## Al5N2P2Sb (space group R3m), +2.25% uniaxial strain along [11-20]
HSE06 hybrid DFT results
remark: doubtful
energy relative to the unstrained cell: 1.472 meV/atom

## In6Ir (space group P4/mmm), +1.5% biaxial strain in the (110) plane
r2SCAN meta-GGA results
energy relative to the unstrained cell: 0.996 meV/atom
mean in-plane stress, positive in tension: 0.783 GPa